First-principles data

PbSb2Te4 (R-3m, #166) was studied in r2SCAN+rVV10, where its volume equals 33.2 Å³/atom.

CsAlH4 (I4_1/amd, #141) was studied in r2SCAN+rVV10, where its scattering efficiency of the strongest Raman line between 1500 and 3000 cm⁻¹ equals 398.8 10⁻⁹ per cm and steradian.